Computed values

crystal & symmetry & case & theory & volume [Å^3/atom] \\
\hline
Ta$_{3}$Cr & P4/mmm, #123 & +1% (100) biaxial strain & r2SCAN & 16.5 \\
Ca$_{6}$GeO$_{8}$ & Fm$\bar{3}$m, #225 & - & PBEsol & 13.7 \\